{"compound": "ordered CdTe0.25Se0.75", "space_group": "Pmm2", "method": "HSE06", "calculated bandgap energy [eV]": 1.28}
{"compound": "tetragonal Ni3P", "observed": "band gap = 0 eV (a metal, no gap)", "method": "r2SCAN", "calculated bandgap energy [eV]": 0.00}
{"compound": "Rh7Ir2", "space_group": "P-31m", "method": "r2SCAN", "calculated bandgap energy [eV]": 0.00}
{"compound": "In5P3S3", "space_group": "Cm", "method": "HSE06", "calculated bandgap energy [eV]": 1.81}